Calculated properties

r²SCAN gives a (001) thin film of In (about 7 Å thick) an E_vac − EF of 4.23 eV. GGA-PBE gives the (111) Al surface (14.0 Å film) an E_vac − EF of 4.01 eV. Experimentally, it has a work function of 4.23 eV (single crystal, (111) face, photoelectric threshold). GGA-PBE predicts that the (10-10) NiCo2Si6 surface (#164) (6.5 Å film) has an E_vac − EF of 4.68 eV. GGA-PBEsol gives the (100) InSc2N3 surface (#12) (9.6 Å film) an E_vac − EF of 4.16 eV. GGA-PBE predicts that the (11-20) Sn2NiPtZr2 surface (#160) (6.7 Å film) has an E_vac − EF of 4.22 eV. revPBE predicts that the (001) orthorhombic Mo2C surface (7.8 Å film) has an E_vac − EF of 3.17 eV. Experimentally, Mo2C (phase not stated) has a work function of 4.74 eV. rVV10 gives a sheet of SnCuO2 (P4mm) (2 layers) (remark: doubtful) an E_vac − EF of 5.13 eV. PBE+D3(BJ) gives a 2D sheet of SnZrSe2Te2 (#6) (1 layer) (remark: doubtful) an E_vac − EF of 5.34 eV.